First-principles data

At the PBEsol level, the band of the antisymmetric C-H stretch of CH3 bonded to O (2 modes per cell) at the reacting site after the step O-HfCl3* + MeOH → O-HfCl2(OMe)* + HCl (earlier: HfCl4 binds at O-H and loses Cl as HCl) on α-cristobalite SiO2(101) with 4.9 single silanols per nm² (1.6 nm² cell) (remark: the product may have lower forms) shows an average interatomic distance in the bonds that stretch of 1.105 Å.